Formula & Space group & System & Functional & Remark & top zone-centre optical mode [cm⁻¹] \\
\hline
Al2B2N3As & P3m1 & - & PET-OMat-S (machine-learned potential) & without LO-TO splitting & 1053 \\
IrCo3Si4 & Pm & - & PET-OMat-S (machine-learned potential) & without LO-TO splitting & 457 \\
LiIn2Sn & Fm-3m & - & rev-vdW-DF2 & without LO-TO splitting & 165 \\
NaCaLaCl$_{6}$ & P312, No. 149 & - & PET-MAD-S 1.6 (machine-learned potential) & without LO-TO splitting & 268 \\
TiNbS4 & Cmmm & - & GFN1-xTB (tight binding) & without LO-TO splitting & 359 \\
InTe & R3m & - & PBE+D3(BJ) & without LO-TO splitting & 201 \\
BiFe2O6Ti & R3 & - & PET-OMat-S (machine-learned potential) & not the ground state; without LO-TO splitting & 610 \\
NaZnAs & P4/nmm & +2.25% biaxial strain in the (001) plane, other dimensions held & DFT (PBE) & without LO-TO splitting & 208 \\
ordered Si$_{0.5}$Ge$_{0.25}$Sn$_{0.25}$ & Pm, No. 6 & - & DFT (r2SCAN) & without LO-TO splitting & 459 \\
Al$_{3}$P$_{2}$As & Pmm2, No. 25 & +3.6% shear deformation between [001] and [100] & DFT (PBE) & without LO-TO splitting & 439 \\
ordered InSe$_{0.5}$S$_{0.5}$ & P$\bar{6}$m2, No. 187 & - & PET-OMat-S+D3(BJ) (machine-learned potential) & without LO-TO splitting & 271 \\
AgInSnO$_{4}$ & Pmc2$_{1}$, No. 26 & - & MACE-MPA-0 (machine-learned potential) & without LO-TO splitting & 577 \\
HfSSe & P$\bar{3}$m1, No. 164 & - & PET-OMat-S+D3(BJ) (machine-learned potential) & without LO-TO splitting & 321 \\
CdPbS$_{2}$ & P3m1, No. 156 & - & PBE+D3(BJ) & without LO-TO splitting & 270 \\
Ga$_{2}$NP & R3m, No. 160 & - & DFT-LDA & without LO-TO splitting & 578 \\
tantalum disulfide (TaS$_{2}$) & - & 2D form, biaxially strained in plane by +3% & DFT (PBEsol) & without LO-TO splitting & 358 \\
ordered In$_{0.5}$Ga$_{0.5}$N & P3m1, No. 156 & (0001) biaxial strain, ε = +2% & PET-OMat-S (machine-learned potential) & without LO-TO splitting & 600 \\
PbSnSeTe & R3m & -1.2% biaxial strain in the (0001) plane & DFT (PBEsol) & without LO-TO splitting & 124 \\
ordered AlAs$_{0.5}$P$_{0.5}$ & P$\bar{4}$m2, No. 115 & with the lattice vectors of Ga$_{2}$AsP & DFT (PBE) & without LO-TO splitting & 400 \\
InGaScAs$_{3}$ & I4mm, No. 107 & - & MACE-MPA-0 (machine-learned potential) & without LO-TO splitting & 239 \\
CuInPI & I2$_{1}$2$_{1}$2$_{1}$, No. 24 & - & DFT-LDA & without LO-TO splitting & 377 \\
LaPd2Ge2 & I4/mmm & at 4 GPa & PET-MAD-S 1.6 (machine-learned potential) & without LO-TO splitting & 231 \\
ordered In$_{0.5}$Ga$_{0.5}$Sb & P3m1, No. 156 & - & DFT-LDA & without LO-TO splitting & 212 \\
Cr$_{6}$FeNi & Pm$\bar{3}$, No. 200 & - & SevenNet-l3i5 (machine-learned potential) & without LO-TO splitting & 303 \\